DFT results

With PBEsol on HSE06 geometries, we obtain for Cl substituting for O paired with an O self-interstitial in alpha-Al2O3 (space group R-3c, No. 167) (defect charge 0, electron spin 1/2, point symmetry ~C1) (remark: this charge is never the stable one) a total spin population on the Al atoms of 0.00 electrons, a total spin population on the Cl atoms of 0.00 electrons and a total spin population on the O atoms of 1.00 electrons.
Calculations on Cr on Al's site in wurtzite AlN (space group P63mc) (charge -1, spin 2, about C3v symmetry) with HSE06 yield a total spin population on the Al atoms of 0.17 electrons, a total spin population on the Cr atoms of 3.58 electrons and a total spin population on the N atoms of 0.25 electrons.
With r2SCAN on HSE06 geometries, we obtain for Al substituting for Si paired with B substituting for C in 4H-SiC (4H phase, S = 1/2 center at the Si h site and C k site, net charge -1 e, local symmetry close to Cs) a total spin population on the Al atoms of 0.14 electrons, a total spin population on the B atoms of 0.46 electrons, a total spin population on the C atoms of 0.32 electrons and a total spin population on the Si atoms of 0.07 electrons.
With HSE06, we obtain for Al substituting for Si paired with a missing O atom in zircon (ZrSiO4) (net charge 0, electron spin 1/2, roughly Cs local symmetry) a total spin population on the Al atoms of 0.40 electrons, a total spin population on the O atoms of 0.30 electrons, a total spin population on the Si atoms of 0.01 electrons and a total spin population on the Zr atoms of 0.30 electrons.
With HSE06, we obtain for Al substituting for Si paired with Ti substituting for Hf in HfSiO4 (space group I41/amd, No. 141) (charge state +1, total spin 1, approximate point group C1) a total spin population on the Al atoms of -0.01 electrons, a total spin population on the Hf atoms of -0.02 electrons, a total spin population on the O atoms of 2.07 electrons, a total spin population on the Si atoms of -0.01 electrons and a total spin population on the Ti atoms of -0.04 electrons.
Calculations on Al substituting for In paired with N substituting for O in c-In2O3 (defect charge 0, S = 1/2, In position (6 × O, d_avg = 2.18 Å), ~C1 point symmetry) with HSE06 yield a total spin population on the Al atoms of -0.01 electrons, a total spin population on the In atoms of 0.01 electrons, a total spin population on the N atoms of 0.83 electrons and a total spin population on the O atoms of 0.17 electrons.
With HSE06, we obtain for Al on Hf's site next to Sc on Hf's site in monoclinic HfO2 (space group P21/c) (charge -1, spin 1/2, about C1 symmetry) (remark: this charge is never the stable one) a total spin population on the Al atoms of -0.01 electrons, a total spin population on the Hf atoms of -0.02 electrons, a total spin population on the O atoms of 1.02 electrons and a total spin population on the Sc atoms of 0.01 electrons.
Calculations on Al substituting for Zr paired with an interstitial H atom in baddeleyite (ZrO2) (defect charge +1, electron spin 1/2, point symmetry ~C1) with r2SCAN on HSE06 geometries (remark: a lower, rearranged state exists) yield a total spin population on the Al atoms of 0.00 electrons, a total spin population on the H atoms of 0.00 electrons, a total spin population on the O atoms of 1.04 electrons and a total spin population on the Zr atoms of -0.04 electrons.
With HSE06, we obtain for Al on a lattice site paired with Au on a lattice site in Si (charge state 0, S = 1, approximately C_3v symmetry) (remark: the ground state is unsure) a total spin population on the Al atoms of 0.02 electrons, a total spin population on the Au atoms of 0.31 electrons and a total spin population on the Si atoms of 1.67 electrons.
Calculations on Al substituting for Ge paired with a missing O atom in α-quartz GeO2 (space group P3121, No. 152) (defect charge 0, electron spin 1/2, point symmetry ~C1) with HSE06 yield a total spin population on the Al atoms of 0.00 electrons, a total spin population on the Ge atoms of 0.64 electrons and a total spin population on the O atoms of 0.36 electrons.